DFT results

At the ωB97M-V//ωB97X-D3(BJ) level, gaseous In(MeCp)Me (name: methyl(methylcyclopentadienyl)indium) shows an In 5s character of the excess-electron orbital in the rearranged anion of 34 %, a C 2p character of the excess-electron orbital in the rearranged anion of 31 %, an In 5p character of the excess-electron orbital in the rearranged anion of 23 %, a C 2s character of the excess-electron orbital in the rearranged anion of 5 % and an RMS orbital radius r_rms of the additional electron in the rearranged negative ion of 2.2 Å.